Calculated properties

1. AcAg2BSeS3 in P1: hybrid DFT (HSE06) (remark: doubtful) energy of formation -0.96 eV per atom
2. TiCo3Al2 in P4/mmm: MS1 (remark: doubtful: it includes the strain energy of another functional's geometry) energy of formation -0.64 eV per atom
3. BaLaCa2Pt in P4/mmm: DFT (PBEsol) energy of formation -0.43 eV per atom
4. In4LaY in F-43m: hybrid DFT (HSE06) energy of formation -0.54 eV per atom
5. SrMgZnN2 in I4mm: vdW-DF-cx energy of formation -0.67 eV per atom
6. Al3NP2 in P6_3mc: hybrid DFT (HSE06) energy of formation -0.69 eV per atom
7. YRu2P2 in I4/mmm: DFT (r2SCAN) energy of formation -1.14 eV per atom
8. CoNi2Ge3 in P4/mmm: DFT-LDA (remark: doubtful: it includes the strain energy of another functional's geometry) energy of formation -0.12 eV per atom